Computed values

With DFT-PBE, we obtain for Co3Al2Fe (P-3m1, no. 164) (remark: doubtful) a ΔH_mix relative to CoAl (Pm-3m) and CoFe (Pm-3m) of -5.928 meV/atom.
Calculations on the (11-20) surface of InGaPAs (R3m) (6.2 Å film) with HSE06@PBE yield an electron affinity of 4.39 eV.
Calculations on Au2AlSn(11-20) surface (P-6m2, no. 187) (8.2 Å film) with DFT (LDA) yield a mean density of states in a window of roughly ±0.2 eV centred on E_F of 0.338 states/eV per atom.
With DFT-PBEsol, we obtain for bromine substituting for selenium (4-fold site) in wilkmanite (Ni3Se4) (C2/m, no. 12) (1 in 16) a substitutional energy of 0.30 eV.
With HSE06@PBE, we obtain for PbC2O4 (P-1, no. 2) a calculated lowest direct band-gap energy E_dir of 4.120 eV.
Calculations on ordered AlIn0.5Ga0.5O3 (R3, no. 146) with DFT-PBE yield a ΔH_mix relative to In3GaO6 (R3) and Al3GaO6 (R3) of 34.78 meV/atom.
Calculations on Cs2SnI6 double perovskite(111) surface (20.9 Å film) with DFT (LDA) yield an ionization energy of 5.89 eV. In the lab, Cs2SnI6 (Fm-3m) shows an ionisation energy of 5.92 eV (approximate value, X-ray photoelectron spectroscopy).
Calculations on zirconium substituting for titanium in TiSi (Cmmm, no. 65) (1 in 16) with PET-OMAD-S (machine-learned potential) yield a substitutional energy of 0.17 eV.
With SCAN, we obtain for Al5In3P4As4 (P1) an electron band mass of 0.35 m_e.
Calculations on MgO(110) surface (F-43m, no. 216) (6.4 Å film) with PET-OMAD-S (machine-learned potential) yield a surface energy γ of 1.44 J m-2. As measured, MgO (phase not stated) has a surface energy of 1.2 J/m² (single crystal, effective cleavage initiation energy, approximate mean, precracked and tested at 77 K, double-cantilever beam cleavage).
Calculations on a neutral native carbon interstitial in zincblende GeC (F-43m, no. 216) (54-atom cell) with DFT-PBE yield a largest displacement of a host atom of 0.667 Å.
With DFT-PBEsol, we obtain for cubic perovskite CsSrCl3 an electron band mass of 0.41 m_e.